Calculations on interstitial Se in LaCuSe2 (P21/c) with r²SCAN with HSE06 band edges (remark: further charges may be stable) yield a transition level above valence band (0/-2) of 1.44 eV and a transition level below conduction band (0/-2) of 0.28 eV.

Calculations on the Sn–Sn complex ($\mathrm{Sn_{Hf}}$–$\mathrm{Sn_{Hf}}$) in monoclinic hafnia with HSE yield a net spin moment (charge +1) of 1 μB, a net spin moment (charge 0) of 0 μB and a net spin moment (charge -2) of 0 μB.

With r²SCAN, we obtain for BiScS$_{2}$ (No. 166) an energy of formation of -1.4 eV per atom.

Calculations on the Mg$_{2}$InSbN$_{4}$ (010) surface (No. 31) (Mg$_{2}$N$_{2}$ termination above InSbN, from the bulk band edges) with HSE yield an electron affinity of 3.5 eV.

With r²SCAN+rVV10, we obtain for the Ba$_{2}$CaIn$_{2}$P$_{4}$ (100) surface (No. 12) (P termination above In) a calculated gap at face of 0.76 eV.

Calculations on the Ni$_{4}$TiGeO$_{8}$ (111) surface (No. 216) (a half-occupied layer of Ni termination above 4 O and Ge, from the bulk band edges) with HSE yield an ionization potential of 5.5 eV.

Calculations on Zn-site Li in MgZn$_{3}$Se$_{4}$ (No. 121) (site 4d at 0 0.5 0.25, in the growth that favours it most) with r²SCAN with HSE06 band edges (remark: further charges may be stable) yield a formation energy with Fermi level in mid gap of 0.04 eV.

Calculations on Co in dilute solid solution in antiperovskite Ba$_{3}$SnO with r²SCAN+rVV10 (remark: it replaces Sn) yield a heat of solution at saturation of 1.76 eV, a change of volume of -1.2 Å³ per solute atom and a solute moment of 1.8 μB.

With r²SCAN with HSE06 band edges, we obtain for a H interstitial in ZnGa$_{2}$Se$_{4}$ (zinc gallium selenide) (No. 111) (in the growth that favours it most) a formation energy with Fermi level at valence band top (charge +1) of 0.24 eV and a formation energy with Fermi level at valence band top (charge -1) of 3.83 eV.

With HSE, we obtain for H migration by the interstitial mechanism in Si3N4 (P63/m) (β-phase, charge +1) a migration barrier (along [0 0 1]) of 1.24 eV.

With r²SCAN+rVV10, we obtain for CuSe$_{2}$Br (No. 14) a nearest neighbours (Se–Se) of 2.31 Å, a nearest neighbours (Cu–Se) of 2.35 Å and a nearest neighbours (Cu–Br) of 2.42 Å.

Calculations on the Li$_{4}$SeO$_{5}$ (001) surface (No. 15) (Li termination above O and Li, from the bulk band edges) with r²SCAN yield an ionization potential of 5.8 eV.